First-principles data

B1WC gives Bi6WO12 (R-3) (+1.5% shear strain between [1-100] and [11-20]) a calculated smallest direct gap of 3.663 eV.
r²SCAN gives γ-lithium metaborate a highest zone-centre vibration of the computed cell of 969.0 cm⁻¹.